Computed values

| crystal | space group | case | theory | remark | result |
|---|---|---|---|---|---|
| SSeSn | P3m1, no. 156 | arsenic at the selenium position (site 2 of 3), 1/12 substitution | LAK | doubtful: the moment doesn't fit the electron count, so bands are partly filled on this k-mesh | net μ_spin per cell 0.778 μB; maximum local spin moment 0.196 μB |
| HfTiSi2 | Pmc21 | - | PBE | - | average DOS within approximately ±0.4 eV of the Fermi level 0.366 states/eV per atom |
| Si2TiZr | - | thin film exposing the (010) face, ~14 Å thick, indexed on the ordered crystal's axes | PBE | - | workfunction 2.62 eV |
| BiSb3Se2Te4 | - | neutral Se vacancy (next to 2 Bi and 4 Sb) in a sheet, 20-atom cell, from the pure elements | PBEsol | doubtful | energy of formation 1.88 eV |
| AlAs6GaIn4 | P3m1, no. 156 | tin at the indium position (site 3 of 4), 1/12 substitution | rSCAN | doubtful: it includes the strain energy of another functional's geometry | energy of substitution 1.09 eV |
| indium | - | thin film exposing the (001) face, about 12 Å thick, with titanium in place of the outermost indium | PBEsol | doubtful | average DOS within approximately ±0.2 eV of the Fermi level 1.196 states/eV per atom |
| Mo4SeTe7 | P3m1, no. 156 | antimony at the tellurium position (site 6 of 7), x_Sb = 4.76% | rev-vdW-DF2 | - | a-axis lattice constant 3.511 Å; length of lattice vector c 27.45 Å; average bond length at the dopant site (3 nearest neighbors) 2.738 Å; change in cell volume per atom -1.105 % |
| Au2Sr | P6/mmm, no. 191 | (11-20) surface, 4.8 Å thick film | WC | - | average DOS within approximately ±0.2 eV of the Fermi level 0.243 states/eV per atom |
| NbO8Ti3 | Cmmm, no. 65 | - | PBEsol | doubtful | average DOS within approximately ±0.4 eV of the Fermi level 0.357 states/eV per atom |
| GdH6La | R-3m, no. 166 | neutral lanthanum-on-gadolinium antisite defect, simulation box of 32 atoms | PBE | - | average outward displacement of the defect's nearest neighbors 0.077 Å; maximum host-atom displacement 0.086 Å |
| MgCdZn4O6 | Cm | - | LDA | - | electron effective mass 0.16 m_e |
| GaIn3S2Se2 | P3m1, no. 156 | chlorine at the selenium position (next to 3 Ga), doped with 12.5% chlorine and biaxially strained by -3% in the (0001) plane | vdW-DF2 | doubtful: the moment doesn't fit the electron count, so bands are partly filled on this k-mesh | computed largest spacing between adjacent energy levels near the Fermi level 0.834 eV; computed occupied-unoccupied gap 0.000 eV |
| AlCOSc | R-3m, no. 166 | phosphorus at the carbon position, 1/8 substitution | PBEsol | doubtful | energy of substitution 0.05 eV |
| AsBrZr | P3m1, no. 156 | - | PW91 | - | electron effective mass 0.82 m_e |
| Ge3O8Sn | C2/m, no. 12 | - | r2SCAN | - | atomic volume 10.0 Å³ per atom |
| CGe2Si3 | P3m1, no. 156 | neutral missing carbon atom, 24-atom supercell, elemental reference states | optB88-vdW | doubtful: it includes the strain energy of another functional's geometry | energy of formation -1.20 eV |